First-principles data

Compound & Symmetry & Case & Theory & Remark & Result \\
\hline
tetragonal PbSnHg2As4 & I-42m, no. 121 & - & TM & - & density of states within about 0.2 eV of the Fermi level 0.161 states/eV per atom \\
orthorhombic Ag2AsS3 & Imm2, no. 44 & - & HSE06 hybrid DFT & doubtful: it relaxed to a cell whose proportions differ from the given one's by over 8% & lowest optical phonon at the zone centre (negative if imaginary) 40.91 cm⁻¹ \\
trigonal InSiTe3 & P-31m, no. 162 & - & r2SCAN+SOC & - & calculated band gap 0.6 eV \\
half-Heusler NiLuSb & - & at 4 GPa & PET-OMAD-S (machine-learned potential) & - & bulk modulus 108 GPa \\